Computed values

Q: What does r2SCAN give for CdGa<sub>2</sub>O<sub>4</sub> (space group P-42m, No. 111)?
A: The shear modulus (Hill average) is 30.69 GPa, the Young's modulus (Hill average) is 83.60 GPa, the elastic constant C11 is 119.3 GPa, the elastic constant C12 is 102.6 GPa and the elastic constant C13 is 75.70 GPa.